Q: What does PBEsol give for the Si→Sb substitution at the coincident-site-lattice interface of C54 TiSi2(001) and TiN(111) with N termination (1 solute atom/1.38 nm², supercell matching 7:19 surface cells, rotation θ = 4.2°, ε(TiN) = -3.1%, -3.6%, with a < b < c) (remark: not checked against measurements; an idealized interface, with no sites tried inside the TiN)?
A: The solute binding energy at the most stable site relative to a substitutional site in bulk TiSi2, negative if bound is -0.87 eV.